formula, symmetry, theory, magnetic moment [μB/atom]
stannite ZnCu2SiTe4, "I-42m, #121", DFT (r2SCAN), 0.00
NiLaSi3, "I4mm, #107", DFT (r2SCAN), 0.00
SbSeI, "Pnma, #62", DFT (PBE), 0.00
SnP3, R-3m, DFT (r2SCAN), 0.00